Computed values

According to revPBE, hexagonal palladium diselenide (PdSe$_{2}$) (P6$_{3}$/mmc, No. 194) (3 GPa) (remark: doubtful: it includes the strain energy of another functional's geometry) has an enthalpy referenced to the octahedrally coordinated 1T polymorph of 258.4 meV per atom.